* Ca6Cu2AuBi3 intermetallic [#71]: DFT-HSE06 (remark: doubtful: it includes the strain energy of another functional's geometry) E_mix (ref. Ca2AuBi and Ca2CuBi, both Fm-3m) -0.731 meV per atom